| Crystal | Symmetry | System | Theory | Result |
|---|---|---|---|---|
| ZrTi<sub>3</sub>B<sub>2</sub> | P1, triclinic | P1 order with 46% unlike pairs | HSE06 | density of states N(E) averaged over approximately E<sub>F</sub> ± 0.4 eV 0.473 states/eV per atom |
| Cr<sub>3</sub>RuAl<sub>4</sub> | P4/mmm, tetragonal | - | PBEsol+DMFT | largest lasting magnetic moment of any d shell in the paramagnetic regime 3.256 μB; highest instantaneous on-site magnetic moment of the d electrons 3.539 μB |
| BiNi2F9 | P321 | - | PBEsol | calculated E<sub>g</sub> 0.00 eV |
| Zr4NiGaN2 | P-6m2 | +1.5% biaxial strain in the (0001) plane, other dimensions held | MACE-MPA-0 (machine-learned potential) | strain energy 7.185 meV atom⁻¹; mean biaxial stress (tension positive) 4.827 GPa |